Calculated properties

Formula; Case; Theory; Remark; Result
NH₂ on the bare (110) surface of rutile GeO₂; associative (non-dissociative) adsorption at 0.93 nm⁻²; r2SCAN+rVV10; -; "substrate deformation energy E_def,sub 0.36 eV; molecular deformation energy on adsorption 0.14 eV; interaction energy of the deformed adsorbate and surface -2.20 eV; dispersion component of the adsorption energy from the nonlocal correlation functional -0.17 eV; adsorption-induced change in zero-point energy 0.14 eV; highest harmonic vibrational frequency of the adsorbate 3517 cm⁻¹"
Si vacancy near the interface between SiO₂ and relaxed Si₀.₇₅Ge₀.₂₅(001); 3.8 Å into Si₀.₇₅Ge₀.₂₅ from interface 1, local environment 1 Ge + 3 Si; TASK; "one site in one model; one charge is only metastable; includes a wider rearrangement of the stack; the defect moves or rebonds away from this site; not converged with the cell's size; the same calculation in HSE06 missed its lab check"; ε(0/-1) − E_VBM, Si₀.₇₅Ge₀.₂₅ 0.96 eV
hydroxyl-covered β-Ga₂O₃(010) slab with 5.8 terminal and 5.8 bridging OH per nm² of surface; "Ga atom (in CH2Ga; bonded to C, and to 3 O of the surface) of the adsorbed product of the step O-GaMe2* → O-Ga(CH2)* + CH4 (earlier: GaMe3 binds at O-H and loses Me as CH4), at a coverage of 0.73/nm²"; r2SCAN ΔSCF on r2SCAN+rVV10 geometries; "its lab check passed, but had no case like this; the product may have lower forms"; "Ga 2p3/2 relative binding energy (substrate line set to zero) 0.36 eV; Ga 2p3/2 initial-state shift vs. the substrate line 0.43 eV; final-state (screening) contribution to the Ga 2p3/2 binding energy shift from the substrate line -0.07 eV"
gaseous Co(CO)2(NO)(thf)⁺; doublet, cation of: dicarbonyl(nitrosyl)(tetrahydrofuran)cobalt; ωB97X-D3(BJ); -; zero-point vibrational energy (ZPVE) 3.862 eV
Au/Re(0001) (single adatom, B step, triangular microfacet); -; transition-state theory on r2SCAN+rVV10; this method missed its lab check on barriers; "single-path hop rate of a step-attached adatom along the step foot at 25 °C 1700 s⁻¹; single-path hop rate of a step-attached adatom along the step foot at 100 °C 100000 s⁻¹; single-path hop rate of a step-attached adatom along the step foot at 250 °C 1.1e+07 s⁻¹; single-path hop rate of a step-attached adatom along the step foot at 400 °C 1.4e+08 s⁻¹"
second transition state in the aqueous oxidation of the Si-Si bond of SiH2(OH)-SiH3 (a cluster model of silicon) by H2O2 with HCl; "3 further explicit waters, etchant at 1 mol/L, its parts already together, multistep oxidation; at this point: H transfer"; B3LYP-D4/C-PCM; -; "length of the Si–Si bond to the leaving group 2.359 Å; imaginary frequency (absolute value) 416 cm⁻¹"
baddeleyite (zirconia); Pd_Zr defect, charge -1, spin 1/2, about C1 symmetry, nucleus: O with 2 Zr at 2.00 to 2.08 Å and 1 Pd at 2.24 Å, 2.24 Å from the atom with the most spin; HSE; -; "isotropic hyperfine interaction with the oxygen-17 nucleus -88.7 MHz; electron–nuclear dipolar coupling constant T for ¹⁷O (A∥ = A_iso + 2T) -19.7 MHz; ¹⁷O quadrupole coupling constant -2.97 MHz; η 0.23; atomic spin population (Voronoi partitioning) 0.124 electrons; atomic s spin population ρs (PAW sphere) 0.011 electrons"
surface reaction Al(CH₃)ClF* → Al(CH₃)Cl* + F* on aluminum-terminated D023-ZrAl₃(110); -; optB88-vdW//rev-vdW-DF2; this method puts whole depositions too far uphill; ΔE of reaction with adsorbates at infinite separation 0.30 eV
α-alumina; C_Al–Si_Al center, charge +1, spin 1/2, about C3 symmetry, nucleus: O with 4 Al at 1.84 to 1.96 Å, 2.57 Å from the atom with the most spin, mean of 3 alike; HSE; -; "isotropic hyperfine interaction with the oxygen-17 nucleus -6.80 MHz; electron–nuclear dipolar coupling constant T for ¹⁷O (A∥ = A_iso + 2T) -2.75 MHz; ¹⁷O quadrupole coupling constant 2.49 MHz; η 0.53; atomic spin population (Voronoi partitioning) 0.018 electrons; atomic s spin population ρs (PAW sphere) 0.001 electrons"
gaseous Ni(CH3S)Cl; -; ωB97M-V//ωB97X-D3(BJ); -; ground-state multiplicity 3
perovskite (SrZrO₃)_8 containing 2 substitutional Hf at Zr positions; one special quasirandom structure, stress-free; GGA-PBEsol; not checked against measurements; energy of formation from the perovskites, 0.75 SrZrO₃ + 0.25 SrHfO₃ 0.5 meV per formula unit
a Si vacancy near the interface of SiO2 on 4H-SiC(11-20); 0.7 Å into the 4H-SiC from interface 1, at a site bonded to 3 C + 1 O; HSE; "one site in one model; one charge is only metastable; the defect moves or rebonds away from this site; includes a wider rearrangement of the stack; its rebonding leaves an atom further out short of a bond; this method missed its lab check"; "ε(-1/-3) − E_VBM, a-SiO₂ 5.59 eV; thermodynamic transition level (-1/-3), energy below the conduction band minimum of amorphous SiO₂ 1.88 eV"